polar orthorhombic (Pca21) Hf0.5Zr0.5O2 with Gd on 6.25% of the cation sites, Ti on 3.12% of the cation sites and compensating vacancies on 1.56% of the O sites (stress-free, one quasi-random Zr15Hf14Gd2TiO63 cell, single domain, axis 1 the long one and 3 along the polarization as counted from fluorite) was studied in GGA-PBEsol (remark: not checked against measurements; uncertain, as one strain is very soft; functionals disagree widely), where its piezoelectric charge constant d33 equals -1.6 pm/V.
polar orthorhombic (Pca21) HfO2 with Al on 3.12% of the cation sites and H on 1.56% of the anion sites (stress-free, one quasi-random Hf31AlO63H cell, single domain, axis 1 the long one and 3 along the polarization as counted from fluorite) was studied in r²SCAN (remark: not checked against measurements), where its piezoelectric charge constant d33 equals -1.9 pm/V, its piezoelectric charge constant d31 equals -4.2 pm/V, its piezoelectric charge constant d32 equals -1.7 pm/V, its piezoelectric charge constant d15 equals -4.2 pm/V, its piezoelectric charge constant d24 equals 6.4 pm/V and its effective thin-film piezoelectric constant d33,f, clamped in plane, along c equals -3.60 pm/V.
Within GGA-PBEsol, Mg-doped polar orthorhombic (Pca2_1) Hf0.5Zr0.5O2 with Mg on 3.12% of cation sites, compensating vacancies on 1.56% and uncompensated vacancies on 1.56% of the O sites (stress-free, one quasi-random Zr16Hf15MgO62 cell, single domain, axis 1 the long one and 3 along the polarization as counted from fluorite) (remark: not checked against measurements) is found to have a piezoelectric charge constant d33 of -2.0 pm/V, a piezoelectric charge constant d31 of -1.2 pm/V, a piezoelectric charge constant d32 of -2.3 pm/V, a piezoelectric charge constant d15 of -0.2 pm/V, a piezoelectric charge constant d24 of 13.0 pm/V and an effective thin-film piezoelectric constant d33,f, clamped in plane, along c of -3.14 pm/V.
Within r2SCAN+rVV10, wurtzite AlN:Mg,Zr (25 cation% Mg, 25 cation% Zr, substituted only in every second basal plane) (stress-free, Al24Mg12Zr12N48 cell, single domain) (remark: this method missed its lab check) is found to have a piezoelectric charge constant d33 of 19.1 pm/V, a piezoelectric charge constant d31 of -7.1 pm/V, a piezoelectric charge constant d15 of -5.7 pm/V and an effective thin-film piezoelectric constant d33,f, clamped in plane, along c of 10.61 pm/V.
Within r2SCAN+rVV10, wz-GaN alloyed with As at an anion fraction of 4.17% (stress-free, Ga48N46As2 cell, single domain) (remark: this method missed its lab check) is found to have a piezoelectric charge constant d33 of 2.7 pm/V, a piezoelectric charge constant d31 of -1.4 pm/V, a piezoelectric charge constant d15 of -3.0 pm/V and an effective thin-film piezoelectric constant d33,f, clamped in plane, along c of 2.06 pm/V.
polar orthorhombic (Pca21) Hf0.5Zr0.5O2 with Zn on 3.12% of the cation sites and W on 3.12% of the cation sites (stress-free, one quasi-random Hf15Zr15ZnWO64 cell, single domain, axis 1 the long one and 3 along the polarization as counted from fluorite) was studied in DFT-LDA (remark: not checked against measurements), where its piezoelectric charge constant d33 equals -3.0 pm/V, its piezoelectric charge constant d31 equals -2.2 pm/V, its piezoelectric charge constant d32 equals -2.1 pm/V, its piezoelectric charge constant d15 equals -2.3 pm/V, its piezoelectric charge constant d24 equals 8.0 pm/V and its effective thin-film piezoelectric constant d33,f, clamped in plane, along c equals -4.45 pm/V.
Within r2SCAN+rVV10, cation-deficient wurtzite Zn0.67Mg0.33O with 4.17% of cation sites vacant to compensate Ga on 8.33% of cation sites (stress-free, one quasi-random Zn26Mg16Ga4O48 cell, single domain) (remark: this method missed its lab check) is found to have a piezoelectric charge constant d33 of 28.6 pm/V, a piezoelectric charge constant d31 of -11.3 pm/V, a piezoelectric charge constant d15 of -10.8 pm/V and an effective thin-film piezoelectric constant d33,f, clamped in plane, along c of 12.80 pm/V.
Al/H co-substituted polar orthorhombic ZrO2, Al at 6.25% of the cation sublattice and H at 3.12% of the anion sublattice (stress-free, one quasi-random Zr30Al2O62H2 cell, single domain, axis 1 the long one and 3 along the polarization as counted from fluorite) was studied in DFT-LDA (remark: not checked against measurements), where its piezoelectric charge constant d33 equals -4.9 pm/V, its piezoelectric charge constant d31 equals -1.0 pm/V, its piezoelectric charge constant d32 equals -3.2 pm/V, its piezoelectric charge constant d15 equals -2.7 pm/V, its piezoelectric charge constant d24 equals 9.5 pm/V and its effective thin-film piezoelectric constant d33,f, clamped in plane, along c equals -6.37 pm/V.
Within HSE, wurtzite AlN with 16.7% In and 16.7% La on the cation sublattice (stress-free, one quasi-random Al32In8La8N48 cell, single domain) (remark: the same calculation in r2SCAN+rVV10 missed its lab check) is found to have a piezoelectric charge constant d33 of 6.5 pm/V, a piezoelectric charge constant d31 of -3.2 pm/V, a piezoelectric charge constant d15 of -6.9 pm/V and an effective thin-film piezoelectric constant d33,f, clamped in plane, along c of 4.30 pm/V.
ZrO2 (polar orthorhombic, No. 29) doped with Sc and W on 12.5% and 6.25% of the cation sites respectively (stress-free, one quasi-random Zr26Sc4W2O64 cell, single domain, axis 1 the long one and 3 along the polarization as counted from fluorite) was studied in HSE (remark: not checked against measurements), where its piezoelectric charge constant d33 equals -2.5 pm/V, its piezoelectric charge constant d31 equals -9.6 pm/V, its piezoelectric charge constant d32 equals -2.6 pm/V, its piezoelectric charge constant d15 equals -8.9 pm/V, its piezoelectric charge constant d24 equals 5.1 pm/V and its effective thin-film piezoelectric constant d33,f, clamped in plane, along c equals -5.01 pm/V.
Within r²SCAN, ZrO2 (polar orthorhombic, No. 29) doped with Si and Ce on 3.12% and 3.12% of the cation sites respectively (stress-free, one quasi-random Zr30SiCeO64 cell, single domain, axis 1 the long one and 3 along the polarization as counted from fluorite) (remark: not checked against measurements; uncertain, as one strain is very soft) is found to have a piezoelectric charge constant d33 of -2.5 pm/V, a piezoelectric charge constant d31 of -5.3 pm/V, a piezoelectric charge constant d32 of -3.3 pm/V, a piezoelectric charge constant d15 of -6.7 pm/V and a piezoelectric charge constant d24 of 13.4 pm/V.
Within r2SCAN+rVV10, ZrO2 (polar orthorhombic, No. 29) doped with Sr and Nb on 6.25% and 12.5% of the cation sites respectively (stress-free, one quasi-random Zr26Nb4Sr2O64 cell, single domain, axis 1 the long one and 3 along the polarization as counted from fluorite) (remark: not checked against measurements) is found to have a piezoelectric charge constant d33 of -0.9 pm/V, a piezoelectric charge constant d31 of -5.5 pm/V, a piezoelectric charge constant d32 of -4.8 pm/V, a piezoelectric charge constant d15 of -2.4 pm/V, a piezoelectric charge constant d24 of 14.0 pm/V and an effective thin-film piezoelectric constant d33,f, clamped in plane, along c of -3.94 pm/V.
polar orthorhombic (Pca21) HfO2 with Mg on 6.25% of the cation sites and W on 6.25% of the cation sites (stress-free, one quasi-random Hf28Mg2W2O64 cell, single domain, axis 1 the long one and 3 along the polarization as counted from fluorite) was studied in r²SCAN (remark: not checked against measurements), where its piezoelectric charge constant d33 equals -1.8 pm/V, its piezoelectric charge constant d31 equals -6.8 pm/V, its piezoelectric charge constant d32 equals -1.3 pm/V, its piezoelectric charge constant d15 equals -5.1 pm/V, its piezoelectric charge constant d24 equals 6.8 pm/V and its effective thin-film piezoelectric constant d33,f, clamped in plane, along c equals -3.70 pm/V.
Within r²SCAN, HfO2 (polar orthorhombic, No. 29) doped with Ba and Ta on 3.12% and 6.25% of the cation sites respectively (stress-free, one quasi-random Hf29Ta2BaO64 cell, single domain, axis 1 the long one and 3 along the polarization as counted from fluorite) (remark: not checked against measurements) is found to have a piezoelectric charge constant d33 of -1.8 pm/V, a piezoelectric charge constant d31 of -5.3 pm/V, a piezoelectric charge constant d32 of -1.5 pm/V, a piezoelectric charge constant d15 of -3.2 pm/V, a piezoelectric charge constant d24 of 8.1 pm/V and an effective thin-film piezoelectric constant d33,f, clamped in plane, along c of -3.68 pm/V.
wurtzite ZnS with Ca on 4.17% of the cation sites (stress-free, one quasi-random Zn46Ca2S48 cell, single domain) was studied in GGA-PBEsol (remark: not checked against measurements), where its piezoelectric charge constant d33 equals 3.6 pm/V, its piezoelectric charge constant d31 equals -2.0 pm/V, its piezoelectric charge constant d15 equals -4.5 pm/V and its effective thin-film piezoelectric constant d33,f, clamped in plane, along c equals 2.13 pm/V.
Within r²SCAN, polar orthorhombic (Pca21) HfO2 with La on 6.25% of the cation sites and W on 3.12% of the cation sites (stress-free, one quasi-random Hf29La2WO64 cell, single domain, axis 1 the long one and 3 along the polarization as counted from fluorite) (remark: not checked against measurements) is found to have a piezoelectric charge constant d33 of -2.0 pm/V, a piezoelectric charge constant d31 of -6.9 pm/V, a piezoelectric charge constant d32 of -1.4 pm/V, a piezoelectric charge constant d15 of -4.7 pm/V, a piezoelectric charge constant d24 of 6.3 pm/V and an effective thin-film piezoelectric constant d33,f, clamped in plane, along c of -4.14 pm/V.
Within r²SCAN, cation-deficient wurtzite ZnO with 6.25% of cation sites vacant to compensate Y on 12.5% of cation sites (stress-free, one quasi-random Zn39Y6O48 cell, single domain) (remark: the same calculation in r2SCAN+rVV10 missed its lab check) is found to have a piezoelectric charge constant d33 of 13.5 pm/V, a piezoelectric charge constant d31 of -5.6 pm/V, a piezoelectric charge constant d15 of -12.1 pm/V and an effective thin-film piezoelectric constant d33,f, clamped in plane, along c of 8.23 pm/V.
Within DFT-LDA, polar orthorhombic (Pca21) HfO2 with La on 3.12% of the cation sites and P on 3.12% of the cation sites (stress-free, one quasi-random Hf30LaPO64 cell, single domain, axis 1 the long one and 3 along the polarization as counted from fluorite) (remark: not checked against measurements) is found to have a piezoelectric charge constant d33 of -2.2 pm/V, a piezoelectric charge constant d31 of -2.2 pm/V, a piezoelectric charge constant d32 of -1.6 pm/V, a piezoelectric charge constant d15 of -0.9 pm/V, a piezoelectric charge constant d24 of 8.5 pm/V and an effective thin-film piezoelectric constant d33,f, clamped in plane, along c of -3.56 pm/V.
Within GGA-PBEsol, wurtzite ZnS with 8.33% Cd on the cation sublattice (stress-free, one quasi-random Zn44Cd4S48 cell, single domain) (remark: not checked against measurements) is found to have a piezoelectric charge constant d33 of 2.4 pm/V, a piezoelectric charge constant d31 of -1.5 pm/V, a piezoelectric charge constant d15 of -4.0 pm/V and an effective thin-film piezoelectric constant d33,f, clamped in plane, along c of 1.38 pm/V.
Within DFT-LDA, HfO2 (polar orthorhombic, No. 29) doped with Sr and Nb on 3.12% and 6.25% of the cation sites respectively (stress-free, one quasi-random Hf29Nb2SrO64 cell, single domain, axis 1 the long one and 3 along the polarization as counted from fluorite) (remark: not checked against measurements) is found to have a piezoelectric charge constant d33 of -2.6 pm/V, a piezoelectric charge constant d31 of -1.8 pm/V, a piezoelectric charge constant d32 of -1.8 pm/V, a piezoelectric charge constant d15 of -1.5 pm/V, a piezoelectric charge constant d24 of 8.4 pm/V and an effective thin-film piezoelectric constant d33,f, clamped in plane, along c of -3.91 pm/V.
wurtzite GaN with 4.17% Be and 4.17% Zr on the cation sublattice (stress-free, one quasi-random Ga44Be2Zr2N48 cell, single domain) was studied in r²SCAN (remark: the same calculation in r2SCAN+rVV10 missed its lab check), where its piezoelectric charge constant d33 equals 2.9 pm/V, its piezoelectric charge constant d31 equals -1.4 pm/V, its piezoelectric charge constant d15 equals -2.8 pm/V and its effective thin-film piezoelectric constant d33,f, clamped in plane, along c equals 2.14 pm/V.
polar o-Hf0.75Zr0.25O2 with 6.25% of the cations replaced by Ge (stress-free, one quasi-random Hf23Zr7Ge2O64 cell, single domain, axis 1 the long one and 3 along the polarization as counted from fluorite) was studied in r2SCAN+rVV10 (remark: not checked against measurements; uncertain, as one strain is very soft), where its piezoelectric charge constant d33 equals -2.3 pm/V, its piezoelectric charge constant d31 equals -7.0 pm/V, its piezoelectric charge constant d32 equals -1.7 pm/V, its piezoelectric charge constant d15 equals -7.3 pm/V and its piezoelectric charge constant d24 equals 8.6 pm/V.
Within r2SCAN+rVV10, La/Cl co-substituted polar orthorhombic ZrO2, La at 6.25% of the cation sublattice and Cl at 3.12% of the anion sublattice (stress-free, one quasi-random Zr30La2O62Cl2 cell, single domain, axis 1 the long one and 3 along the polarization as counted from fluorite) (remark: not checked against measurements) is found to have a piezoelectric charge constant d33 of -3.9 pm/V, a piezoelectric charge constant d31 of -2.9 pm/V, a piezoelectric charge constant d32 of -3.2 pm/V, a piezoelectric charge constant d15 of -3.1 pm/V, a piezoelectric charge constant d24 of 8.2 pm/V and an effective thin-film piezoelectric constant d33,f, clamped in plane, along c of -5.86 pm/V.
Within HSE, wurtzite GaN with 4.17% Be and 4.17% Ge on the cation sublattice (stress-free, one quasi-random Ga44Be2Ge2N48 cell, single domain) (remark: the same calculation in r2SCAN+rVV10 missed its lab check) is found to have a piezoelectric charge constant d33 of 2.4 pm/V, a piezoelectric charge constant d31 of -1.2 pm/V, a piezoelectric charge constant d15 of -2.6 pm/V and an effective thin-film piezoelectric constant d33,f, clamped in plane, along c of 1.81 pm/V.